First-principles data

crystal  case  functional  remark  result
non-crystalline Si<sub>3</sub>N<sub>4</sub> with 4.3 surface NH<sub>2</sub> and 4.3 surface NH per square nanometer  Mo(CO)6 adsorbed on a full inhibitor layer of HCOOH (bound by HCOOH + NH2* → CHO2* + NH3; 4.3 per nm²), surface cell area 1.16 nm²  transition-state theory on optB88-vdW//r²SCAN+rVV10  not checked against measurements; one patch of a glass that a learned potential made; the slab has a lower form; with estimated vibrations  Arrhenius activation energy for molecular desorption (250 °C) 0.59 eV; log10 of the rate constant for non-dissociative desorption in s⁻¹ at 150 °C 9.3; log10 of the rate constant for non-dissociative desorption in s⁻¹ at 250 °C 10.7; log10 of the rate constant for non-dissociative desorption in s⁻¹ at 350 °C 11.6
pristine Ru(0001)  dicobalt hexacarbonyl tert-butylacetylene adsorbed, surface cell area 1.01 nm²  transition-state theory on rev-vdW-DF2//r²SCAN+rVV10  this method missed its lab check on desorption; the adsorbed molecule has a nearly broken bond  Arrhenius activation energy for molecular desorption (250 °C) 6.45 eV; log10 of the rate constant for non-dissociative desorption in s⁻¹ at 150 °C -53.6; log10 of the rate constant for non-dissociative desorption in s⁻¹ at 250 °C -38.9; log10 of the rate constant for non-dissociative desorption in s⁻¹ at 350 °C -29.0; log10 of the rate constant for non-dissociative desorption in s⁻¹ at 450 °C -21.8